DFT results

bare rutile TiO2(110), F atom (in F4Mo; bonded to Mo; F-Mo 1.85 Å; one of 2 alike) of reacted MoF6 (split into F4MoO (with O from the slab, on O and Ti) and 2 × F (on Ti)), coverage 0.87 per nm² / HSE06 ΔSCF on r2SCAN+rVV10 geometries (remark: its lab check passed, but had no case like this; other products may be lower) / F 1s binding energy (referenced to the vacuum level of the adsorbate-free surface, calibrated to one measured line): 690.11 eV
pristine hexagonal La₂O₃(0001), F atom (bonded to 2 La of the surface) of reacted ClF3 (split into ClF (on La) and 2 × F (on La)), coverage 0.83 per nm² / HSE06 ΔSCF on r2SCAN+rVV10 geometries (remark: its lab check passed, but had no case like this; other products may be lower; a little less sure, as it converged slowly) / F 1s binding energy (referenced to the vacuum level of the adsorbate-free surface, calibrated to one measured line): 688.49 eV
bare a-Al₂O₃ surface, F atom (in F5W; bonded to W, and to Al of the surface; F-W 2.12 Å, F-surface Al 1.78 Å) of reacted WF6 (split into F5W (on Al and O) and F (on Al)), coverage 0.90 per nm² / PBEsol ΔSCF on r2SCAN+rVV10 geometries (remark: its lab check passed, but had no case like this; one small patch, and a learned potential made the glass; other products may be lower; less sure, as electrons probably drifted into a level that the hole pulls down) / F 1s binding energy (referenced to the vacuum level of the adsorbate-free surface, calibrated to one measured line): 692.58 eV
clean m-HfO₂(1̄11), F atom (in F3S; bonded to S) of reacted SF4 (split into F3S (on Hf and O) and F (on Hf)), coverage 0.76 per nm² / HSE06 ΔSCF on r2SCAN+rVV10 geometries (remark: its lab check passed, but had no case like this; other products may be lower) / F 1s binding energy (referenced to the vacuum level of the adsorbate-free surface, calibrated to one measured line): 692.78 eV
a-SiO₂/a-InGaZnO₄ stack (model 2), added F atom (bonded to 1 Si at 1.58 Å; 1.5 Å into the amorphous SiO2 from the interface) at an O vacancy with added 2 F (charge 0; at the interface) in a stack / PBEsol ΔSCF on HSE06 geometries (remark: atoms' shifts narrowly missed their lab check; one small model of the interface) / F 1s core-level binding energy referenced to the a-InGaZnO₄ VBM (calibrated against one experimental line): 684.83 eV
bare InP(110) surface, F atom (bonded to C; one of 6 alike) of intact adsorbed hexafluoroacetylacetone (enol), coverage 0.68 per nm² / PBEsol ΔSCF on r2SCAN+rVV10 geometries (remark: its lab check passed, but had no case like this) / F 1s binding energy (referenced to the vacuum level of the adsorbate-free surface, calibrated to one measured line): 692.57 eV
amorphous Al2O3 on amorphous InGaZnO4, added F atom (bonded to 1 Al at 1.76 Å and 1 In at 2.34 Å with an angle of 121°; 0.7 Å into the amorphous InGaZnO4 from the interface) at an O vacancy with added H and F (charge +2; 0.6 Å into the amorphous InGaZnO4 from the interface) in a stack / PBEsol ΔSCF on HSE06 geometries (remark: atoms' shifts narrowly missed their lab check; one small model of the interface; includes a wider rearrangement of the stack; an unsure alignment) / F 1s core-level binding energy referenced to the a-InGaZnO₄ VBM (calibrated against one experimental line): 684.44 eV
W(110), with half a layer of O in threefold hollows (2×1), F atom (in F5Mo; bonded to Mo; F-Mo 1.82 Å) of reacted MoF6 (split into F5Mo (on O and W) and F (on W)), coverage 0.88 per nm² / PBEsol ΔSCF on r2SCAN+rVV10 geometries (remark: its lab check passed, but had no case like this; other products may be lower) / F 1s core-level binding energy relative to E_F (calibrated against one experimental peak): 684.50 eV
amorphous Al₂O₃ capacitor with TaN(001) electrodes and 4.8 excess O atoms per nm², added F atom (bonded to 1 Al at 1.71 Å and 1 Ta at 2.18 Å with an angle of 141°; 2.0 Å into the amorphous Al2O3 from the electrode's outer plane) at interstitial F (2.0 Å into the amorphous Al2O3 from the electrode's outer plane) in a stack / r2SCAN ΔSCF (remark: atoms' shifts narrowly missed their lab check; one small model of the interface; the stack has a lower, rebuilt form; the oxide's binding energies are probably too high) / Fermi-level-referenced F 1s binding energy (calibrated with one measured line): 686.31 eV
pristine Co(0001), F atom (bonded to 3 Co of the surface) of adsorbed atomic F, coverage 1.19 per nm² / PBEsol ΔSCF on r2SCAN+rVV10 geometries (remark: its lab check passed, but had no case like this) / F 1s core-level binding energy relative to E_F (calibrated against one experimental peak): 683.87 eV